First-principles data

Calculations on Ca$_4$FeAl$_5$Si$_6$O$_{24}$(OH)$_2$ (No. 6) with r2SCAN+U yield a largest local moment of 3.94 Bohr magnetons, a saturation magnetic polarisation J$_s$ of 0.00 T and a ferromagnetic stabilization energy relative to the lowest competing magnetic order of -7 meV per magnetic atom. With r²SCAN, we obtain for TiTa4Fe6Sb5 (P1) a largest local moment of 2.38 Bohr magnetons, a saturation magnetic polarisation J$_s$ of 0.00 T and a ferromagnetic stabilization energy relative to the lowest competing magnetic order of -12 meV per magnetic atom.